Computed values

At the PET-OMAD-S (machine-learned potential) level, PtAg15 (P-6m2) shows a V/N of 16.5 A^3/atom. At the HSE06 level, CdPdPtGe₂ (I-4m2) shows an E_form of -0.33 eV atom⁻¹. At the SCAN+rVV10 level, In₄AlP₃Sb₂ (Imm2) (pressure: 8 GPa) shows a theoretical minimum direct band gap of 0.598 eV. According to GGA-PBEsol, Ba2MgMoO6 (Fm-3m) has an E_form of -2.71 eV atom⁻¹.